{"formula": "Bi2Ru2O7", "sg": "Fd-3m", "xc": "r2SCAN+DMFT at 600 K, paramagnetic, with an assumed rate for phonons", "DMFT resistivity at 600 K [μΩ-cm]": 178}